DFT results

NbIr₃/Ga₂AsP(001) / r2SCAN / interface energy per unit area 0.86 J m-2
YCo5 on Si(001) / r²SCAN with HSE06 band edges (remark: this method failed its lab check) / n-type Schottky barrier 0.43 eV / p-type Schottky barrier 0.69 eV
Nb₂AlC(0001)/YGa₂(10-11) / r²SCAN+rVV10 / work of separation W_sep 3.57 J m-2 / d_min (film–substrate) 2.64 Å / contact potential across the interface 0.61 eV
MoNi₄/BAs(001) / r2SCAN / interface energy per unit area 0.87 J m-2